Computed values

[r²SCAN] Cu₃In₇ intermetallic [Im3̄m, no. 229], (111)-oriented surface: vacuum work function = 4.02 eV
[GGA-PBEsol] strontium rhodium boride SrRh₂B₂ [I4/mmm, no. 139]: formation enthalpy = -0.54 eV atom⁻¹